Calculated properties

Q: What does r2SCAN+rVV10 give for a surface N atom (bonded to 3 Al, and to Hf of the adsorbate; 0.1 Å above the adsorbate-free surface's top heavy atom) beside adsorbed HfCp(NMe2)3 (with a ligand detached from its metal) on bare AlN(10-10) (coverage 0.59 per nm²) (remark: partly dissociated, with a bond stretched by over 18%; at best metastable, as a reacted form is lower)?
A: The shortest N-Al bond distance is 1.86 Å, the d$_{max}$(N–Al) is 1.91 Å and the r(N_surf–Hf_ads) is 2.37 Å.

Q: What does r²SCAN give for an O atom (of a hydroxyl; neighbours Ga at 1.83 Å (which has 4 O), Ga at 1.92 Å (5 O); H at 1.013 Å; 1.01 Å from the defect) at interstitial H (charge +1; as a hydroxyl; nearest metals Zn at 2.5 Å, Ga at 2.5 Å, Ga at 2.5 Å, Ga at 2.6 Å and Zn at 2.8 Å) in Ga-Zn-O in the amorphous phase (Ga:Zn at. ratio 1:1) (remark: not checked against measurements; a learned potential made the glass; includes a lasting rearrangement of the glass; without the cell's charged background, about 0.2 eV higher per unit of positive charge; with the core hole its sign may differ)?
A: The initial-state O 1s core-level binding energy shift relative to the O average in the defect-free film is 0.62 eV and the O 1s binding energy shift without final-state effects, relative to the same atom in the absence of the defect is 0.48 eV.

Task: estimate the rev-vdW-DF2 result for the transition state for diffusion of N into the Mo/Si-terminated tetragonal MoSi2(110) surface (the most weakly bound atom of an adsorbed layer of 9.3 N atoms/nm² (5 per cell), with the others left on the surface, between its most stable site on the surface and that up to 2.15 Å deep) (remark: the layer reconstructs the surface, and other reconstructions may be lower; a whole plane shifted sideways, so it may depend on the slab's size).
Answer: maximum displacement of a substrate atom due to all N atoms in the supercell 1.38 Å and N-induced host strain energy (supercell total for all N atoms) 3.53 eV

Task: estimate the PBEsol on rescaled r2SCAN geometries result for cleavage along a (0001) plane doped with Cu at Ru sites in hexagonal Ru (elemental ruthenium) in P6$_{3}$/mmc (7.9 Cu per nm² or 1 per 2 primitive cells of the plane, neutral cell, cut between atomic planes 2.13 Å apart) (remark: the same calculation in r2SCAN missed its lab check; may be of another magnetic state).
Answer: change in relaxed cleavage energy per copper atom (energy of segregation from the crystal to the cleaved surface, negative means embrittlement) -0.81 eV and relative change in relaxed W$_{sep}$ vs. the pure crystal -16.8 %

Q: What does r2SCAN+rVV10 give for the reaction Mo(CO)6 → Mo(CO)5* + CO* (dissociative adsorption) on adsorbate-free Ta(110) (1.23 nm² cell) (remark: this method missed its lab check on barriers; a higher saddle may lie on the way; the saddle covers only a later part of the step; the saddle covers only part of the step; the saddle may be that of another motion)?
A: The activation energy of the reverse reaction is 0.93 eV.

Q: What does a mean-field microkinetic model on RPBE//rev-vdW-DF2 (worse than guessing on published processes) give for thermal ALD of Rh on Rh(100) from Rh(acac)(CO)2, then O2, then H2 (doses: 10 Pa for 2 s then 100 Pa for 10 s then 100 Pa for 10 s, with 5 s purges, acac: acetylacetonate) (remark: this model missed its lab check; the model has no sink for the precursor's carbon, so any that stays limits growth; no sign that the precursor is stable; saturation is unsure, as dense layers rebuild the surface; near this end, the outcome rests on a by-product's vapour pressure, which is very unsure; near this end, etching may be this functional's error)?
A: The maximum ALD window temperature in a 50–400 °C scan is 375 °C.

Q: What does HSE06-D3//r2SCAN+rVV10 give for WF$_{6}$ adsorption on the bare tetragonal-phase SrTiO$_{3}$(001) slab, TiO$_{2}$ termination (coverage 0.83 per nm², intact) (remark: not checked against measurements; the real surface's reconstruction is left out; at best metastable, as a reacted form is lower in r2SCAN+rVV10)?
A: The E$_{ad}$ (negative values indicate attraction to the surface) is -2.64 eV.

Task: estimate the HSE result for an aluminum atom occupying a magnesium lattice site paired with the magnesium vacancy in cubic MgO (magnesium monoxide) in Fm$\bar{3}$m (charge 0, spin 1/2, about Cs symmetry, nucleus: Mg with 6 O at 2.04 to 2.14 Å, 2.14 Å from the atom with the most spin, mean of 2 alike) (remark: HSE06, which gave the structure, may spread the hole too far; its structure isn't quite that of the measured centre).
Answer: magnesium-25 quadrupole coupling constant eQV_zz/h -3.45 MHz, asymmetry parameter of the electric-field-gradient (EFG) tensor 0.79, N↑ − N↓ in the atom's Voronoi cell -0.005 electrons, N$_{s}$↑ − N$_{s}$↓ in the atom's PAW sphere -0.001 electrons, net p-electron spin within the atom's projector augmented-wave sphere -0.001 electrons and d-orbital spin population in the atom's PAW sphere -0.001 electrons

Task: estimate the RPBE//rev-vdW-DF2 result for the surface reaction HCOOH_ads → COOH_ads + H_ads on Ir(211) with 12.8 × 10¹⁴ cm⁻² of preadsorbed F (1.09 nm² cell) (remark: not checked against measurements).
Answer: reaction energy with each species adsorbed separately 0.12 eV

Q: What does RPBE//rev-vdW-DF2 give for the reaction SiH$_{3}$Cl* → SiH$_{2}$Cl* + H* on Si-terminated NiSi$_{2}$(111) precovered with 5.2 CH$_{2}$CHCH$_{2}$ per nm² (1.15 nm² cell) (remark: not checked against measurements; the surface itself rearranges; the layer has a lower arrangement that the search missed; the search may have missed a lower arrangement of the layer)?
A: The reaction energy with each species adsorbed separately is 0.12 eV.

Q: What does HSE06 + one-dimensional multiphonon theory give for a lanthanum atom occupying a hafnium lattice site paired with copper at an interstitial site in monoclinic hafnium(IV) oxide (net spin 0 μB at charge 0 and 1 μB at charge -1, in a metastable form at charge 0) (remark: one charge is never the lowest (negative U); from an extrapolated curve; such values missed their lab check badly, and real capture can be far faster)?
A: The direct nonradiative multiphonon electron capture cross section at room temperature, initial charge state 0 is 8.4e-15 cm², the direct nonradiative multiphonon electron capture cross section at T = 150 K, initial charge state 0 is 6.7e-15 cm², the direct multiphonon rate coefficient for electron capture at room temperature into the defect with initial charge q = 0 is 7.9e-08 cm³/s and the thermal activation energy of σ$_{n}$ near 300 K, electron capture at q = 0 is 0.01 eV.

Q: What does PBEsol ΔSCF on r2SCAN geometries give for a Ti atom (bonded to 3 O at 1.90 to 2.24 Å and 4 N at 2.01 to 2.64 Å; bonded to the added O; 0.5 Å outside the electrode's outer plane) at O on N's site (in the electrode's outer plane) in a stack of TiN(001)/a-ZrO$_{2}$/TiN(001) MIM structure with 5.2 added oxygen atoms per nm² (remark: atoms' shifts narrowly missed their lab check; one small model of the interface)?
A: The Ti 2p chemical shift relative to the same atom in the absence of the defect is 0.10 eV, the initial-state contribution to the Ti 2p core-level shift relative to the same atom without the defect is 0.19 eV and the screening part of the defect-induced Ti 2p core-level shift (same atom, with vs. without the defect) is -0.09 eV.